r2SCAN shifted to the HSE06 gap run on Li2IrO3 (C2/c) finished: calculated onset above band gap = 0.02 eV, onset of direct absorption at 10 per μm = 1.74 eV, direct absorption at 589 nm = 8.5 per μm, efficiency of an ideal solar cell 0.5 μm thick by direct absorption = 27.3 %
r2SCAN shifted to the HSE06 gap run on AuAgNa4As2 (C2/m) finished: calculated onset above band gap = 0.25 eV, direct absorption at 589 nm = 25 per μm
r2SCAN shifted to the HSE06 gap + spin-orbit coupling run on FrRbSb3 (Fmmm) finished: calculated onset above band gap = 0.09 eV, direct absorption at 589 nm = 9.2 per μm
r2SCAN+rVV10 shifted to the HSE06 gap run on C12H11Br2NO2 (P-1) finished: calculated onset above band gap = 0.13 eV